First-principles data

* Ga4Mn [#229], (001) biaxial strain, ε = -1%: OFR2 net magnetic moment μ 0.00 μB per atom
* OsB (osmium monoboride) [#187]: PBEsol average DOS within approximately ±0.2 eV of the Fermi level 0.269 states/eV per atom, average band velocity magnitude at EF 7.358 10⁵ m/s, ħω_p (directional average) 6.545 eV, ωp (basal plane) 7.116 eV, Drude ħω_p (c-axis component) 5.219 eV, direction-averaged ρλ 9.584 10⁻¹⁶ Ω m²
* Ti2BaCaO6 [#38]: LDA directionally averaged hole effective mass (harmonic mean) 1.235 m_e, G_Hill 70.10 GPa, aggregate Young's modulus Y (VRH) 177.9 GPa, ν (Hill average) 0.269, polycrystalline longitudinal elastic wave velocity vl 6.575 km/s
* LiIrSe2 [R-3m], -3% biaxial strain in the (11-20) plane: PBEsol (remark: doubtful) static dielectric constant ε0 31.4